Computed values

We ran HSE on the scandium fluoride ScF₃ (space group P6₃22, no. 182) and found that its computed bandgap is 9.1 eV.
We ran r²SCAN+rVV10 on LaBiSbO₆ (space group P2₁/c, no. 14) and found that its computed bandgap is 2.1 eV.
We ran r²SCAN+rVV10 on Bi2RuO5 (space group C2/c) and found that its computed bandgap is 0.4 eV.
When the ruthenium phosphide Ru₃P₄ (space group I4₁22, no. 98) is calculated with r²SCAN+rVV10, the computed bandgap is 0.0 eV.
We ran r²SCAN on the aluminum boride AlB (space group P6̄m2, no. 187) and found that its computed bandgap is 0.0 eV.
We ran r²SCAN+rVV10 on CoNb₈Si₂Te₈ (space group C2, no. 5) and found that its computed bandgap is 0.0 eV.
We ran HSE on HgZn4Se5 (space group C2) and found that its computed bandgap is 1.7 eV.
When BaPoO₃ (space group Imma, no. 74) is calculated with HSE, the computed bandgap is 0.3 eV.
When the indium iridium oxide In₂IrO₅ (space group C2/c, no. 15) is calculated with r²SCAN, the computed bandgap is 0.4 eV.
We ran GW (G0W0 from HSE06) on the rubidium thallium bismuth fluoride RbTlBiF₆ (space group P2₁/c, no. 14) (start: HSE06) and found that its computed bandgap is 4.8 eV.
Experiment gives LiBr (Fm-3m) a band gap of 7.9 eV. When rock-salt LiBr (space group Fm-3m) is calculated with HSE, the computed bandgap is 6.2 eV.
We ran r²SCAN on the scandium tungsten germanide ScWGe₂ (space group Pnma, no. 62) and found that its computed bandgap is 0.0 eV.